DFT results

Crystal & Symmetry & System & Method & Remark & Result & experiment \\
\hline
amorphous In$_3$GaZn$_2$O$_8$ capped with amorphous HfO$_2$ & - & O atom (bonded to 1 Sn at 2.06 Å, 1 Zn at 2.22 Å and 2 In at 2.25 to 2.40 Å; bonded to the added Sn; 4.5 Å into the amorphous In3GaZn2O8 from the interface) at Sn on In's site with added H (charge +2; 4.4 Å into the amorphous In3GaZn2O8 from the interface) in a stack & DFT-HSE06 & one small model of the interface & ground-state O partial charge from intrinsic atomic orbitals -0.93 e & - \\
zinc-blende GeSi & F-43m & Cd on Ge's site & DFT-r2SCAN & - & shortest Cd–Si separation, defect charge 0 2.47 Å; off-center distance of the Cd dopant, charge state 0 0.04 Å; shortest Cd–Si separation, defect charge -1 2.44 Å; off-center distance of the Cd dopant, charge state -1 0.02 Å & - \\
gas-phase reaction InH2(OH) → InH2 + OH & - & - & PBE0-D3(BJ) & - & In-L bond length in the reactant (L = leaving ligand, bound through O) 1.994 Å; Σ(Wiberg-Mayer bond orders) to the leaving ligand 0.83; relaxed force constant of the breaking bond 290 N/m; QTAIM charge of the leaving ligand in the reactant -0.65 e; D$_e$ (frozen fragment geometries) 393 kJ/mol & - \\
hydroxylated (-111) face of monoclinic-phase HfO$_2$ bearing 2.3 terminal and 2.3 bridging OH groups per square nanometer & - & C atom (in C2H3O2; bonded to 3 H and C) of reacted acetic acid (split into C2H3O2 (on Hf) and H (on O)), adsorbed at a surface density of 0.76 × 10¹⁴ per cm² & PBEsol ΔSCF on r2SCAN+rVV10 geometries & not checked against measurements; other products may be lower & C 1s core-level shift (CLS) from the line of C with bonds to 3 H and to C in gas-phase AcOH -0.91 eV & - \\
La-substituted wurtzite Al$_{0.67}$Sc$_{0.33}$N (8.33% cation-site substitution) & - & unstressed, disorder represented by a single Al$_{28}$Sc$_{16}$La$_4$N$_{48}$ quasirandom cell & r2SCAN+rVV10 & - & theoretical density 3.821 g/cm^3; effective polar phonon wavenumber perpendicular to c 539 cm-1; effective polar phonon frequency along c 439 cm-1 & - \\
free-standing (-111) slab of monoclinic (P21/c) ZrO$_2$ with 6 cation layers & - & bare, doped with 1 Ti for Zr per 44 Å² cell, dopants in the second cation layer & one-shot HSE06 on r2SCAN+rVV10 orbitals and geometries & not checked against measurements; the k-mesh can miss a band edge & ionisation energy I for the face near the dopant sites 7.57 eV; IE (face away from the dopants) 7.54 eV; depth of the conduction band minimum below the vacuum level of the face near the dopants 2.68 eV; electron affinity (EA) at the face farther from the dopants 2.65 eV; computed bandgap (counting any surface states) 4.88 eV & - \\
bixbyite In$_2$O$_3$ & Ia-3, No. 206 & pair made of the fluorine interstitial and oxygen-site fluorine, charge 0, atom: F with 3 In at 2.11 to 2.27 Å, 1 F at 2.38 Å and 2 O at 2.63 to 2.70 Å, part of the defect & PBEsol ΔSCF on r2SCAN geometries & such values missed their lab check, which had only other elements & F 1s core-level binding energy shift relative to substitutional F on the O site in charge state +1 -0.69 eV & - \\
amorphous InGaZnO$_4$ & - & In atom (with a share of the trapped electrons; neighbours O at 2.16, 2.23, 2.32 and 2.39 Å; nearest metal Ga at 3.30 Å; 3.45 Å from the defect) at interstitial H (charge -1; as a hydroxyl; nearest metals Ga at 2.4 Å, Ga at 2.5 Å, Ga at 2.7 Å, In at 2.8 Å and Ga at 2.9 Å) & HSE06 on r2SCAN geometries & such values missed their lab check, which had only other elements; a learned potential made the glass; it may ionize in a larger cell; metals trap two of the electrons, and in HSE06 such forms are almost never as stable as charge +1 & ¹¹⁵In C_Q -240 MHz; quadrupolar asymmetry parameter η$_Q$ 0.19 & - \\
the gas-phase dissociation Sn(SiH3)2⁺ (rearranged) → Sn(SiH3)⁺ + SiH3 & - & - & ωB97M-V//ωB97X-D3(BJ) & not checked against measurements & energy change on dissociation at 0 K 1.95 eV & - \\
the reaction CCHCHCC* → CHCHCC* + C* on Al/Co-terminated CoAl(110) & - & - & rev-vdW-DF2 & - & breaking C–C bond length in the transition state 1.96 Å; imaginary frequency of the transition state (magnitude, rigid slab) 353 cm-1; q$_{ads}$(TS), net Bader charge -2.50 e; ZPVE correction to the forward barrier height -0.05 eV & - \\
Al adatom on a free-standing 1H-WS$_2$ monolayer with a nearest-neighbour S divacancy in the top layer & - & - & RPBE on r2SCAN+rVV10 geometries & the same calculation in r2SCAN+rVV10 missed its lab check & E$_b$ at the lowest-energy site, relative to the free atom (positive = bound) 1.78 eV; penetration transition-state energy vs. free atom 1.58 eV; energy at the most stable site relative to an adatom on the pristine sheet -1.27 eV; E$_{TS}$ for penetration vs. adatom on the pristine sheet 2.09 eV & - \\
2H-MoS$_2$ & - & pair made of the hydrogen interstitial and sulfur-site oxygen, 2H polytype, at the measured lattice, charge +1, atom: S with 3 Mo at 2.39 to 2.41 Å, 4.2 Å from the defect & r2SCAN ΔSCF & such values missed their lab check, which had only other elements & S 2p binding energy shift with respect to the pristine bulk 0.43 eV; initial-state contribution to the S 2p core-level shift relative to the perfect crystal 0.43 eV; final-state contribution to the S 2p core-level shift relative to the perfect crystal 0.00 eV & - \\
methylated amorphous SiO$_2$ with 2.8 Si-CH$_3$/nm² and 1.4 OH/nm² (model of SiOCH) & - & reaction O-H* + HfCpCl3 → O-HfCl3* + CpH (HfCpCl3 = trichloro(cyclopentadienyl)hafnium), 1.45 nm² slab cell, gas phase at 10 Pa & transition-state theory on r2SCAN+rVV10 & this method missed its lab check on sticking probabilities; one patch of a glass that a learned potential made; the slab may have a lower form; with estimated vibrations & log₁₀ of the net reaction rate per surface site (s⁻¹) at 150 °C, side reactions ignored -6.3; log₁₀ of the net reaction rate per surface site (s⁻¹) at 250 °C, side reactions ignored -5.5; log₁₀ of the net reaction rate per surface site (s⁻¹) at 350 °C, side reactions ignored -4.9; log₁₀ of the net reaction rate per surface site (s⁻¹) at 450 °C, side reactions ignored -4.5 & - \\
hydroxylated MgO(111), with 13.1 bridging OH per nm² & - & band of the O-H stretch of OH bonded to three Mg (4 modes per cell) at the reacting site before the step O-H* + SiMe3(NMe2) → O-SiMe3* + HNMe2, 0.9 nm² surface cell & DFT-PBEsol & such values missed their lab check in r2SCAN+rVV10 & intensity-weighted harmonic frequency ΣI_iω_i/ΣI_i 3821 cm-1 & - \\
cubic Y$_2$O$_3$ & Ia-3, No. 206 & pair made of the hydrogen interstitial and an yttrium vacancy, defect charge -2, Y site with CN = 6, host d(Y–O) = 2.25–2.33 Å & DFT-r2SCAN & - & q$_{Bader}$(Y) averaged over 2 atoms 3.5 Å from the defect center 2.21 e; q$_{Bader}$(Y) averaged over 2 atoms 3.7 Å from the defect center 2.20 e; q$_{Bader}$(Y) for one atom 3.8 Å from the defect center 2.19 e; q$_{Bader}$(O) for one atom 4.0 Å from the defect center -1.47 e; q$_{Bader}$(Y) averaged over 2 atoms 4.0 Å from the defect center 2.20 e & - \\
InSb & F-43m & inclusion of four hexagonally stacked layers on (111), both faces together, repeated every 61 Å & HSE06 on r2SCAN geometries & not checked against measurements; the cell has little or no gap; a shift away from the gap comes only from the repetition & computed bandgap narrowing 0.003 eV; valence band edge shift with respect to the perfect crystal 0.018 eV; conduction band offset relative to the perfect crystal (positive upward) 0.015 eV & - \\
strained Si(001)-2x1:Cl (−3.0% in-plane, negative for compression) & - & reaction SiCl2(g) + Cl* → SiCl3* (insertion in a surface bond) at a surface Si atom, 2.22 nm² supercell & ωB97M-V//r2SCAN+rVV10 & not checked against measurements & E$_a$ from the adsorbed state 0.64 eV; apparent activation energy (TS relative to the separated reactants) 0.31 eV; E$_a$,rev 1.57 eV; overall activation energy, largest rise from any state to a later one 0.64 eV & - \\
HfSiO4 & I41/amd & Ru on Hf's site & DFT-HSE06 & - & shortest Ru–O separation, defect charge +2 1.94 Å; off-center distance of the Ru dopant, charge state +2 0.15 Å; shortest Ru–O separation, defect charge +1 1.97 Å; off-center distance of the Ru dopant, charge state +1 0.31 Å; shortest Ru–O separation, defect charge 0 1.99 Å; off-center distance of the Ru dopant, charge state 0 0.37 Å & - \\
reaction 2 MoOCl4(g) + 7/2 SiH4(g) → MoSi2(s) + MoO2Cl2(g) + 3/2 SiCl4(g) + 7 H2(g) & - & - & r2SCAN+rVV10//rev-vdW-DF2 & this method missed its lab check, putting depositions too far uphill & E$_{elec}$(products) − E$_{elec}$(reactants) -5.77 eV; Δ$_r$G at 200 °C, p$_i$ = 1 bar for every gas -7.86 eV; Δ$_r$G at 300 °C, p$_i$ = 1 bar for every gas -8.24 eV; Δ$_r$G at 400 °C, p$_i$ = 1 bar for every gas -8.65 eV & - \\
isolated neutral Ta–Pt diatomic system & - & lowest-energy state found, with respect to the isolated atoms & scalar-relativistic r2SCAN & not checked against measurements & interatomic potential energy U(r) at r = 1 Å 288.6 eV & - \\
Mo(CO)6 on a free-standing WSe2 monolayer & - & molecular adsorption, coverage 0.66 nm⁻² & ωB97M-V//r2SCAN+rVV10 & not checked against measurements & electronic adsorption energy ΔE$_{ads}$, exothermic negative -0.44 eV & - \\
Mo(210) surface & Im-3m, No. 229 & miscut from (110), without reconstruction & LDA on rescaled PBEsol geometries & not checked against measurements & WF 4.39 eV & Mo (Im-3m): work function 4.24 eV (mean of literature values) \\
wurtzite GaN with Y on 33.3% of the cation sites & - & (0001) film at 0% biaxial strain, one quasi-random Ga32Y16N48 cell & r2SCAN+rVV10 & not checked against measurements & thickness coupling coefficient kt² 11.0 % & - \\
gas-phase ion-pair formation e⁻ + Cu(acac)(CNMe) → Cu(acac)⁺ + CNMe⁻ (as loosely held pieces) + e⁻ & - & CNMe: methyl isocyanide, acac: acetylacetonato & B2GP-PLYP-D3(BJ)//ωB97X-D3(BJ) & not checked against measurements; the double hybrid and the other functionals disagree & thermochemical threshold at 0 K 10.51 eV & - \\
bare a-Al$_2$O$_3$ & - & surface Al atom (bonded to 4 O, and to Cl of the adsorbate; 1.0 Å below the adsorbate-free surface's top heavy atom) beside reacted HfCl4 (split into Cl3Hf (on Al and O) and Cl (on Al)), adsorbed at a surface density of 0.90 × 10¹⁴ per cm² & r2SCAN+rVV10 & one small patch, and a learned potential made the glass; other products may be lower & length of the shortest aluminum–oxygen bond 1.80 Å; maximum Al–O bond length 1.91 Å; distance from surface Al to the bonded Cl atom of the adsorbate 2.23 Å & - \\
amorphous hydrogenated silicon carbide (a-SiC:H) containing 42 at.% hydrogen (Si$_{40}$C$_{44}$H$_{60}$ model) & - & reaction Si-C + NH3 → Si-NH2 + H-C of one molecule with one Si-C bond, at a representative 1.88 Å Si–C bond, with the attacked Si coordinated by 4 C, and the leaving C by 2 H and 2 Si at 107°, 108° and 111° to that bond & r2SCAN on r2SCAN+rVV10 geometries & the same calculation in r2SCAN+rVV10 missed its lab check on reaction energies; the glass is a bond-switching model & product-state energy with the free molecule plus empty glass as the zero of energy (negative = more stable) 1.49 eV & - \\
O interstitial in amorphous In-Ga-Zn-O (In:Ga:Zn = 1:3:6) & - & where the defect of charge 0 is a peroxide species, each O coordinated to Ga and Zn, the first at 1.88 and 2.04 Å, the second at 1.99 and 2.00 Å, respectively & HSE06 (relaxed in HSE06) & a learned potential made the glass; not checked against measurements, and a related check on crystals missed; the RPA puts such levels lower in energy; one site in one model & (0/2-) thermodynamic transition level below the conduction band edge 1.12 eV & - \\
surface reaction Ta(NH)F$_3$(ads) → Ta(HF)NF$_2$(ads) on N-terminated ε-TaN(10-11) & - & - & optB88-vdW//rev-vdW-DF2 & the same calculation in rev-vdW-DF2 missed its lab check; a lower path, on which other bonds change too, may exist; the barrier may be too low, as DFT didn't follow the whole path; a much lower path may exist & barrier height from the adsorbed reactant to the transition state 2.49 eV & - \\
Ir(Me-amd)(CO) + NH$_3$ → IrH(Me-amd)(NH$_2$)(CO) (oxidative addition, gas phase) & - & Me-amd: N,N'-dimethylacetamidinate & transition-state theory with Eckart tunneling on PBE0-D3(BJ)//ωB97X-D3(BJ) & the same calculation in ωB97M-V missed its lab check on rates; overstated, as the saddle lies below the reactants; may be far slower at low pressure & base-10 logarithm of the limiting high-pressure rate constant k$_∞$ in cm³ molecule⁻¹ s⁻¹ at 100 °C -9.3; base-10 logarithm of the limiting high-pressure rate constant k$_∞$ in cm³ molecule⁻¹ s⁻¹ at 200 °C -9.2; base-10 logarithm of the limiting high-pressure rate constant k$_∞$ in cm³ molecule⁻¹ s⁻¹ at 300 °C -9.4; base-10 logarithm of the limiting high-pressure rate constant k$_∞$ in cm³ molecule⁻¹ s⁻¹ at 400 °C -9.7 & - \\
pristine Al(111) slab & - & band of the Al-Cl stretch of Cl bonded to Al (one mode per cell) at the reacting site after the step MoOCl4 → MoOCl3* + Cl*, 1.1 nm² surface cell & rev-vdW-DF2 & the product may have lower forms & mean bond distance of the stretching bonds 2.187 Å & - \\
the aqueous cleavage of the Zn-O bond of Zn(OH)(H2O)2-OSn(OH)3 (a cluster model of an oxide of In, Ga, Zn or Sn, such as IGZO or ITO) by H3PO4 & - & 3 further explicit waters, etchant at 1 mol/L, a path on which the metal first binds the new group & PBE0-D3(BJ)/SMD//B3LYP-D4 & this method missed its lab check; the metal has fewer neighbors than in many solids, so may react far more easily than its film; the metal may hold too few waters; ωB97M-V's barriers on metals are below measured ones; forms with a further bridge, which can be much lower, were left out & maximum Gibbs energy rise from the reactants or any minimum to a later transition state at 25 °C 14.9 kJ/mol; log10(k$_{Eyring}$/s⁻¹) per bond at 25 °C with 1 mol/L etchant 10.2 & - \\
the gas-phase oxidative addition Ir(acac)(CO)2 + CH4 → IrH(acac)(CH3)(CO)2 & - & acac: acetylacetonate & transition-state theory with Eckart tunneling on PW6B95-D3(BJ)//ωB97X-D3(BJ) & the same calculation in ωB97M-V missed its lab check on rates; may be far slower at low pressure & base-10 logarithm of the limiting high-pressure rate constant k$_∞$ in cm³ molecule⁻¹ s⁻¹ at 100 °C -37.3; base-10 logarithm of the limiting high-pressure rate constant k$_∞$ in cm³ molecule⁻¹ s⁻¹ at 200 °C -32.0; base-10 logarithm of the limiting high-pressure rate constant k$_∞$ in cm³ molecule⁻¹ s⁻¹ at 300 °C -28.5; base-10 logarithm of the limiting high-pressure rate constant k$_∞$ in cm³ molecule⁻¹ s⁻¹ at 400 °C -26.0 & - \\